Simulation summary

PET-MAD-S 1.6 (machine-learned potential) gives Mg3Zn2Cd4Se9 [Cm] an arithmetic mean of the Voigt and Reuss shear moduli of 18.78 GPa, a Young's modulus (Voigt–Reuss–Hill average) of 50.15 GPa, a Γ-point frequency of the computational cell's topmost phonon branch of 302.6 1/cm, an energy of mixing ΔE_mix (reference states: MgCd2Se3 and MgZn2Se3, both in space group P3m1) of -0.491 meV atom⁻¹, a Hill-averaged Poisson ratio of 0.335 and a longitudinal sound velocity vl (polycrystalline) of 3.993 km s⁻¹.